Calculated properties

Crystal; System; Functional; Remark; Result
amorphous InGaZnO4 of low density (5.24 g/cm³); "O atom (bonded to 2 Ga and 1 Zn; 3.06 Å from the defect) at interstitial H (charge -1; as a hydroxyl; nearest metals Zn at 2.4 Å, In at 2.7 Å, Zn at 2.8 Å, In at 2.9 Å and In at 2.9 Å)"; HSE06 on r2SCAN geometries; "such values missed their lab check; a learned potential made the glass; it may ionize in a larger cell; metals trap two of the electrons, and in HSE06 such forms are almost never as stable as charge +1; the sign means little, as η is near 1"; quadrupole coupling C_Q of ¹⁷O 5.78 MHz
amorphous 2:1:1 indium-gallium-zinc oxide; "O atom (bonded to 1 In and 2 Ga; 3.46 Å from the defect) at an O vacancy (charge 0; the missing O was bonded to 3 In and 1 Ga; nearest metals In at 1.8 Å, Ga at 1.9 Å, In at 2.6 Å, In at 3.4 Å and In at 3.6 Å)"; HSE06 on r2SCAN geometries; "such values missed their lab check; a learned potential made the glass"; quadrupole coupling C_Q of ¹⁷O 6.02 MHz
amorphous In2O3; "O atom (bonded to 4 In; 2.94 Å from the defect) at interstitial H (charge -1; as H on metal; nearest metals In at 1.8 Å, In at 1.9 Å, In at 3.2 Å, In at 3.3 Å and In at 3.4 Å)"; r²SCAN; "such values missed their lab check; a learned potential made the glass; usually not the lowest form at this charge; includes a lasting rearrangement of the glass"; "quadrupole coupling C_Q of ¹⁷O -1.06 MHz; field-gradient asymmetry η 0.71"
amorphous In-Ga-Zn oxide (In:Ga:Zn = 4:1:1); "O atom (bonded to 3 In and 1 Zn; to 2 In and 1 Zn without the defect; 3.24 Å from the defect) at interstitial H (charge +1; as a hydroxyl; nearest metals Zn at 2.3 Å, In at 2.6 Å, Ga at 2.7 Å, In at 2.7 Å and In at 2.9 Å)"; LAK on r2SCAN geometries; "such values missed their lab check; a learned potential made the glass; includes a lasting rearrangement of the glass"; quadrupole coupling C_Q of ¹⁷O 1.34 MHz
amorphous In-Ga-Zn oxide (In:Ga:Zn = 1:1:4); O atom (bonded to 4 Zn at 1.92 to 2.06 Å), defect-free, quenched sample 3; r2SCAN with semicore states; "such values missed their lab check; a learned potential made the glass; the sign means little, as η is near 1"; quadrupole coupling C_Q of ¹⁷O 2.55 MHz
amorphous In-Ga-Zn oxide (In:Ga:Zn = 1:3:2); "O atom (bonded to 1 In and 2 Zn; 3.84 Å from the defect) at interstitial H (charge -1; as a hydroxyl; nearest metals Zn at 2.4 Å, Zn at 2.5 Å, Ga at 2.5 Å, Zn at 2.8 Å and In at 3.1 Å)"; r²SCAN; "such values missed their lab check; a learned potential made the glass; metals trap two of the electrons, and in HSE06 such forms are almost never as stable as charge +1; includes a lasting rearrangement of the glass"; "quadrupole coupling C_Q of ¹⁷O 5.53 MHz; field-gradient asymmetry η 0.54"
amorphous 3:2:1 indium-gallium-zinc oxide; O atom (bonded to 2 In and 2 Ga at 1.98 to 2.19 Å), sample 1, generated by quenching, no defect introduced; r²SCAN; "such values missed their lab check; a learned potential made the glass"; "quadrupole coupling C_Q of ¹⁷O 3.25 MHz; field-gradient asymmetry η 0.53"
amorphous 2:2:1 indium-gallium-zinc oxide; "O atom (bonded to 2 Ga and 1 Zn; 1.95 Å from the defect) at interstitial H (charge +1; as a hydroxyl; nearest metals Zn at 2.4 Å, In at 2.4 Å, Zn at 2.6 Å, Ga at 2.7 Å and Zn at 2.9 Å)"; HSE06 on r2SCAN geometries; "such values missed their lab check; a learned potential made the glass"; quadrupole coupling C_Q of ¹⁷O 5.07 MHz